Computed values

Task: estimate the MACE-MPA-0 (machine-learned potential) result for Mg10GeBi in No. 5.
Answer: V/N 23 A^3/atom

Q: What does DFT (PBE) give for ordered Ge0.5Si0.5O2 in No. 3 (on the lattice of TiSiO4)?
A: The mean NN distance is 1.688 Å and the average of the 4 shortest interatomic distances from the Ge site is 1.779 Å.

Task: estimate the HSE06@PBE result for CaPb2Zr3O9 in No. 38.
Answer: calculated E_g^dir 4.460 eV

Q: What does DFT (PBEsol) give for GaVS4 in No. 65 (at 6 GPa)?
A: The maximum first-shell bond length around gallium is 2.448 Å and the dilatation ΔV/V is -6.084 %.